Crystal, Symmetry, Theory, Remark, Result
barium beryllium iridium oxide (Ba5BeIr4O18), "P1, triclinic", DFT (r2SCAN), -, calculated minimum direct energy gap 0.70 eV
Sm2MgPdO6, P21/c, hybrid DFT (HSE06), 4f levels left out, calculated minimum direct energy gap 3.42 eV; bandgap calculated with spin–orbit coupling (SOC) 3.38 eV
magnesium hafnium sulfide (Mg2HfS4), "Pnma, orthorhombic", hybrid DFT (HSE06), -, calculated minimum direct energy gap 3.41 eV
Ca2Mg2As2O, "I4/mmm, tetragonal", hybrid DFT (HSE06), -, calculated minimum direct energy gap 1.77 eV